rev-vdW-DF2 gives the dissociation of adsorbed SiH3CH3 into adsorbed CH3 and SiH3 on the Si-terminated NbSi2(10-12) surface precovered with 13.7 silicon atoms per nm² (cell cross-section 1.53 nm^2) (remark: this method missed its lab check on clean surfaces' barriers; the layer has a lower arrangement that the search missed; the clean surface was searched harder than the layer; it binds differently on the clean surface) a change in apparent activation energy relative to the clean surface, both measured from the gas phase of 0.86 eV.
PBEsol on r2SCAN geometries gives the recoil ejection of OH from the surface of hydroxylated m-ZrO2 (001) bearing 7.5 bridge-bonded OH groups per nm² (outward momentum normal to the surface imparted to the entire OH moiety, attached via 2 O–Zr bonds with its O lying 0.48 Å beneath the topmost atom, 1.07 nm² simulation cell, 0 K) (remark: not checked against measurements) a single-point removal energy of neutral OH with no geometry optimization of 6.10 eV.
r2SCAN+rVV10 on r2SCAN geometries predicts that one impact of a neutral 35 eV Ar atom on rearranged form of amorphous Si3N4 with NH2 and NH (incident along the normal, on a line that passes 1.12 Å from N 4.2 Å below the top and 0.41 Å from Si 5.2 Å below the top, slab at 0 K, at the moment of the greatest force on the projectile) (remark: not checked against measurements; one trajectory, not a mean; a learned potential made the glass) has a system potential energy measured from that of the unperturbed target and the free projectile of 14.26 eV.
rev-vdW-DF2 predicts that a single Nb atom adsorbed on monolayer 1T-ZrS2 (remark: the same calculation in r2SCAN+rVV10 missed its lab check on metal adatoms) has an adsorption energy relative to the free atom (negative = bound) of -5.751 eV.